According to r2SCAN, AgSrP2O7 (space group P2_1/c, no. 14) has a net magnetic moment of 0.00 μB/atom.

At the r2SCAN+U level, CsTlPuCl6 (space group Cc) shows a net magnetic moment of 0.44 μB/atom.

At the r2SCAN level, Sn2Au3Ti4 (space group C2/m, no. 12) shows a net magnetic moment of 0.00 μB/atom.

At the r2SCAN level, AlPt5Fe4 (space group P4/mmm, no. 123) shows a net magnetic moment of 1.44 μB/atom.